Simulation summary

Al1 O1 Sc3 (Pm3̄m, cubic) by GGA-PBEsol -> Hill-averaged Poisson ratio 0.235, isotropic aggregate VP 7.543 km s⁻¹, polycrystalline shear wave velocity 4.439 km s⁻¹, Debye temperature from elastic constants 576.8 K